Simulation summary

At the r²SCAN level, C at the Cu(111)/TaN(0001) coincidence interface with N-terminated WC-type TaN (most stable site, one solute atom per 0.66 nm², matched at 4:3 surface cells, rotated by 30°, TaN strained by -0.6% and -0.6%) (remark: an idealized interface, with no sites tried inside the TaN) shows a minimum C-N distance from the solute of 1.29 Å, an atoms-in-molecules (AIM) charge of the C solute atom of 0.24 e and a Voronoi volume V<sub>V</sub> of solute C of 9.3 Å³.

According to r²SCAN, C at the coincidence interface of Ir(111) with TiN(001) (most stable site, one solute atom per 1.02 nm², matched at 16:11 surface cells, rotated by 4.3°, TiN strained by 3.6% and 0.3%) (remark: an idealized interface, with no sites tried inside the TiN) has a minimum C-N distance from the solute of 1.35 Å, an atoms-in-molecules (AIM) charge of the C solute atom of 0.01 e and a Voronoi volume V<sub>V</sub> of solute C of 8.6 Å³.